r2SCAN on HSE06 geometries predicts that Zr on Si's site next to interstitial Na in alpha-quartz SiO2 [P3221] (charge 0, spin 1/2, about C1 symmetry, nucleus: O with 2 Si at 1.62 to 1.63 Å, 3.32 Å from the atom with the most spin) (remark: this charge is never the stable one; in a test radical the isotropic part was over 25% off the all-electron value) has an isotropic ¹⁷O hyperfine coupling a of -14.4 MHz and an axial ¹⁷O hyperfine coupling b (A∥ = a + 2b) of -1.65 MHz.
DD-PBE0 on HSE06 geometries gives the Ba(Hf)–S(O) pair in monoclinic HfO₂ (charge -1, spin 1/2, on the O site with 3 Hf at a mean 2.08 Å, about C1 symmetry, nucleus: O with 3 Hf at 2.10 to 2.15 Å, 2.54 Å from the atom with the most spin) (remark: this charge is never the stable one) an isotropic ¹⁷O hyperfine coupling a of -13.3 MHz, an axial ¹⁷O hyperfine coupling b (A∥ = a + 2b) of -7.67 MHz, a quadrupole coupling eQVzz/h of ¹⁷O of 1.67 MHz and a net spin on the atom (in its Voronoi cell) of 0.046 electrons.
HSE06 hybrid DFT gives the Sc(Zr)–Ta(Zr) pair in monoclinic ZrO₂ [P2₁/c, #14] (charge +1, spin 1/2, about C1 symmetry, nucleus: O with 3 Zr at 2.05 to 2.20 Å, 2.71 Å from the atom with the most spin) an isotropic ¹⁷O hyperfine coupling a of -10.5 MHz, an axial ¹⁷O hyperfine coupling b (A∥ = a + 2b) of -9.34 MHz, a quadrupole coupling eQVzz/h of ¹⁷O of -1.49 MHz, a field-gradient asymmetry η of 0.74, a net spin on the atom (in its Voronoi cell) of 0.053 electrons and a net s spin on the atom (in its PAW sphere) of 0.002 electrons.
DD-PBE0 on HSE06 geometries predicts that the F(O)–Mg(Hf) pair in ZrHfO₄ [Pc, #7] (polar orthorhombic phase, Hf and Zr in alternate (001) planes, charge 0, spin 1/2, on the O site with 1 Hf and 2 Zr at a mean 2.11 Å, about C1 symmetry, nucleus: O with 1 Hf at 2.00 Å, 1 Zr at 2.10 Å and 1 Mg at 2.16 Å, 2.63 Å from the atom with the most spin) (remark: this charge is never the stable one) has an isotropic ¹⁷O hyperfine coupling a of -9.94 MHz, an axial ¹⁷O hyperfine coupling b (A∥ = a + 2b) of -9.62 MHz, a quadrupole coupling eQVzz/h of ¹⁷O of -1.06 MHz and a net spin on the atom (in its Voronoi cell) of 0.055 electrons.